Calculated properties

Y2Si2O7 (yttrium disilicate) (P21/m, monoclinic), (001) facet, outermost layer half a plane of Y, subsurface O and 2 O, from the bulk band edges / r2SCAN / electron affinity (EA): 0.04 eV
Rb4Fe2S5(110) (P-1, triclinic), outermost layer Rb, subsurface 2 Rb, from the bulk band edges / HSE06 / electron affinity (EA): 1.64 eV